r2SCAN run on Ca₃PtAl₈O₁₆ (Cm, No. 8) finished: formation energy = -3.0 eV per atom